First-principles data

| formula | space group | system | functional | remark | result |
|---|---|---|---|---|---|
| reaction Ru(acac)3(g) + 33/17 BH3(g) → Ru(s) + 33/17 BH2OC(CH3)(CHC(CH3)(O))(g) + 15/17 CH3CHO(g) + 1.456 C2H4(g) + 0.6176 CO2(g) | - | acac: acetylacetonate | RPBE//rev-vdW-DF2 | this method missed its lab check, putting depositions too far uphill | ΔE$_{elec}$ of reaction -3.79 eV; thermodynamic driving force as ΔG of reaction at 200 °C, each gas at 1 bar -5.31 eV; thermodynamic driving force as ΔG of reaction at 300 °C, each gas at 1 bar -5.63 eV; thermodynamic driving force as ΔG of reaction at 400 °C, each gas at 1 bar -5.95 eV |
| ε-zirconium(II) hydride | - | structure optimized with r2SCAN | HSE06 | - | mean Fermi velocity v$_F$ 6.42 ×10⁵ m/s |
| gaseous SiF2(NHtBu) | - | name: (tert-butylamido)difluorosilicon | ωB97X-D3(BJ) | - | zero-point energy correction 3.955 eV |
| (0001) face of low quartz (SiO$_2$), initially adsorbate-free and closed by Si–O–Si linkages, with HCl adsorbed to an areal density of 0.7 nm⁻² | - | 1.44 nm² surface cell | r2SCAN+rVV10 | a rebuilt layer, which a real surface needn't reach | shift of the vacuum level from the unmodified surface, relative to the potential deep in the slab -0.13 eV |
| F–Y pair (neutral atoms, isolated) | - | lowest electronic state found, relative to the separated-atom limit | scalar-relativistic Hartree-Fock | not checked against measurements | two-body interaction energy at 1.6 Å separation -2.814 eV |
| Mo (molybdenum) | Im$\bar{3}$m, cubic | unsupported (100) film with a thickness of 1.42 nm, made, 9 monolayers, 300 K, transport along [001], projected onto atomic spheres | r²SCAN | - | ballistic conductance projected onto layer 1 from the top, normalized to the total 23.3 %; ballistic conductance projected onto layer 2 from the top, normalized to the total 5.9 %; ballistic conductance projected onto layer 3 from the top, normalized to the total 10.5 %; ballistic conductance projected onto layer 4 from the top, normalized to the total 6.1 %; ballistic conductance projected onto layer 5 from the top, normalized to the total 8.4 % |
| low-density non-crystalline InGaZnO$_4$ (mass density 5.53 g/cm³) | - | Zn atom (neighbours O at 1.89 and 1.93 Å; H at 1.68 and 1.75 Å; nearest metal Ga at 3.15 Å; 1.68 Å from the defect) at an O vacancy holding two H (charge +1; as two H on metals; the missing O was bonded to 1 Ga and 2 Zn; nearest metals Zn at 1.8 Å, Ga at 2.2 Å, Zn at 2.5 Å, Zn at 3.3 Å and Ga at 3.7 Å) | HSE06 on r2SCAN geometries | a learned potential made the glass; the structure isn't a minimum in HSE06; the isotropic part lacks core polarization; this form is never the stable one in HSE06 | Fermi contact term a$_{iso}$ for ⁶⁷Zn -65.1 MHz; zinc-67 principal hyperfine parameter A of smallest magnitude -52.3 MHz; intermediate-magnitude ⁶⁷Zn A-tensor principal component -63.3 MHz; ⁶⁷Zn hyperfine coupling A$_{zz}$ (largest-magnitude principal value) -79.6 MHz |
| RuAl (ruthenium monoaluminide) | Pm$\bar{3}$m, cubic | unsupported (111) film with a thickness of 3.01 nm, made, 35-atomic-layer slab with two Al-terminated surfaces | PBEsol on rescaled r2SCAN geometries | - | Fermi-level DOS per atom 0.840 states/(eV atom) |